Calculated properties

Within DFT (r2SCAN), Zn2SnRb2Te4 (C2/m, #12) (remark: without LO-TO splitting) is found to have an ω_max(Γ) of 195 cm^-1. CuAg3S2 (R-3m, #166) was studied in PET-OMat-S (machine-learned potential), where its bulk modulus K equals 47 GPa. Within DFT-PBEsol, Zn3Al2S5Se (R3) (-1.5% biaxial strain in the (0001) plane, other dimensions held) is found to have a total energy per atom referenced to zero strain of 3.433 meV per atom and an average in-plane stress (tensile positive) of -1.821 GPa. Sc2BiLaO6 (Imm2, #44) was studied in TASK (remark: doubtful), where its harmonic mean of the directional hole effective masses equals 3.191 m0. ScS2 (C2/m) was studied in DFT (r2SCAN), where its ε(0) equals 13.7. Rh2MoSi (P4/mmm, #123) was studied in PET-OMat-S (machine-learned potential), where its frequency of the highest optical mode at Γ in the computed cell equals 365.6 cm^-1. Within optB86b-vdW, In6TiHfSc4 (I4/mmm, #139) is found to have a N(E) within ~0.4 eV of EF of 0.908 states/eV per atom and a maximum local spin moment of 0.000 μB. HgMg5S2Te4 (P3m1, #156) was studied in DFT-PBEsol, where its electron effective mass equals 0.13 m0. Within DFT-PBEsol, CaCs2TeS (Ima2, #46) is found to have an electron effective mass of 0.31 m0. RhPbF6 (R-3, #148) was studied in DFT (LDA) (remark: doubtful: it includes the strain energy of another functional's geometry), where its heat of formation equals -1.99 eV atom⁻¹. Within DFT (r2SCAN), Sn2Cu2Ba (C2/m, #12) (remark: without LO-TO splitting) is found to have an ω_max(Γ) of 204 cm^-1. CsLiTeBr4Cl2 (C2) was studied in TASK, where its electron effective mass equals 2.98 m0. In2Ga2NSb3 (Cm) (at 3 GPa) was studied in PET-MAD-S 1.6 (machine-learned potential), where its lowest optical phonon frequency at Γ (imaginary shown as negative) equals 37.46 cm^-1. Within r2SCAN+D3(BJ), Pt2TaSSe5 (P3m1, #156) (at 2 gigapascals) is found to have a ΔV/V of -5.116 %. Al2Ta3ZrC2 (P3m1, #156) was studied in DFT-PBEsol, where its elastic constant C33 equals 314.9 GPa, its elastic constant C44 equals 144.0 GPa, its νH equals 0.228, its polycrystalline longitudinal sound velocity equals 5.908 km s⁻¹, its transverse elastic wave velocity in the polycrystal equals 3.505 km s⁻¹ and its θD^el equals 471.6 K. V4Ta2C3N3 (P3m1, #156) (fixed Ta2Nb4C3N3 cell) was studied in DFT (r2SCAN), where its mean distance to the closest neighbouring atom equals 2.193 Å and its average distance from the V site to its 6 nearest neighbors equals 2.203 Å. Within r2SCAN0, CaAl2Si2-type Mg2BaAs2 (P-3m1, #164) (remark: doubtful: it includes the strain energy of another functional's geometry) is found to have a structural energy difference relative to the I4/mmm form of -34.33 meV per atom. Within hybrid DFT (HSE06), Ni2Y2Te (P-6m2, #187) (under biaxial strain of -1% in the (0001) plane) is found to have a calculated energy gap of 0.00 eV. Within HSE12s, PdZr2 (I4/mcm) (remark: without LO-TO splitting) is found to have an ω_max(Γ) of 230 cm^-1. MnP2 (P6/mmm) was studied in DFT-PBEsol (remark: not the ground state), where its volume equals 12.8 Å3/atom. Within hybrid DFT (HSE06), Zn3CdMg2O6 (P3m1, #156) (under biaxial strain of +0.8% in the (10-10) plane) is found to have a calculated energy gap of 2.89 eV. Within AM05, AlTa3C2 MAX phase (under uniaxial strain of +1% in the [1-100] direction) is found to have a N(E) within ~0.4 eV of EF of 0.202 states/eV per atom. Within SCAN+rVV10, MgLiKTe2 (I-4m2, #119) is found to have a calculated minimum direct energy gap of 2.957 eV. ordered Ge0.75Sn0.25Te (I-42m, #121) (fixed Cd3SnTe4 cell) was studied in DFT (r2SCAN), where its lowest optical phonon frequency at Γ (imaginary shown as negative) equals -55.62 cm^-1.